DFT results

MgGeAsP (space group I2_12_12_1, #24), 1 + 1 superlattice | MACE-MPA-0 (machine-learned potential) | formation energy from the elements: -0.29 eV/atom
ordered MgTe0.5Se0.5 (space group P4/mmm, #123), 1 + 1 superlattice | GGA-PBE | formation energy from the elements: -0.97 eV/atom
VTe2, sheet | LDA (remark: doubtful: it includes the strain energy of another functional's geometry) | formation energy from the elements: -0.22 eV/atom
ZrSeTe, sheet | PET-OMat-S (machine-learned potential) (remark: doubtful: it includes the strain energy of another functional's geometry) | formation energy from the elements: -1.11 eV/atom
Ti2SiPb (space group Pmmm, #47) | PET-MAD-S 1.6 (machine-learned potential) (remark: doubtful: the cell's symmetry or starting geometry may have kept it from a lower structure) | formation energy from the elements: -0.09 eV/atom
InB2P2As (space group I-4m2) | SevenNet-0 (machine-learned potential) | formation energy from the elements: -0.06 eV/atom
SnPbSTe (space group P4/mmm, #123) | PET-MAD-S 1.6 (machine-learned potential) | formation energy from the elements: -0.38 eV/atom
ordered Zr0.5Ti0.5Si (space group Pmn2_1, #31) | AM05 (remark: doubtful: it includes the strain energy of another functional's geometry) | formation energy from the elements: -0.94 eV/atom
SnZrSSe3 (space group P3m1, #156), 2 + 2 superlattice | SevenNet-l3i5+D3(BJ) (machine-learned potential) | formation energy from the elements: -0.90 eV/atom
Ta2AgKO6 (space group P4/mmm, #123), 2 + 2 superlattice | MACE-MPA-0 (machine-learned potential) | formation energy from the elements: -2.48 eV/atom
ZrSc2As2S2 (space group Pmmm, #47) | MACE-MPA-0 (machine-learned potential) | formation energy from the elements: -1.30 eV/atom
Sn2CuPd (space group Pmma, #51) | r²SCAN (remark: doubtful: it includes the strain energy of another functional's geometry) | formation energy from the elements: -0.23 eV/atom
ordered Ta0.5Nb0.5As0.25P0.75 (space group Cm, #8), 1 + 1 superlattice | GGA-PBE | formation energy from the elements: -0.89 eV/atom
Mn2AsP (space group Pmc21), 1 + 1 superlattice | WC (remark: doubtful: it includes the strain energy of another functional's geometry) | formation energy from the elements: -0.46 eV/atom
layered hexagonal scandium nitride | GGA-PBEsol | formation energy from the elements: -1.94 eV/atom [experiment: ScN (Fm-3m): formation enthalpy = -284.5 kJ/mol (single crystal, 298 K)]
Nb2VTaAs2P2 (space group Pmm2, #25), 1 + 1 superlattice | GGA-PBE | formation energy from the elements: -0.74 eV/atom